Computed values

Compound, Symmetry, Method, Wavenumber of the lowest-lying optical phonon at the Brillouin zone centre (negative if imaginary) [cm^-1]
Pb₃Ti₂ZrO₉ (lead titanium zirconium oxide), "P4/mmm, tetragonal", MACE-MPA-0 (machine-learned potential), -211.4
SiZr₅N₆, "C2/m, monoclinic", PET-MAD-S 1.6 (machine-learned potential), -241.1
HfPtSi, F-43m, r²SCAN, 183.5
SnSSe, "P3̄m1, trigonal", PBE+D3(BJ), 31.29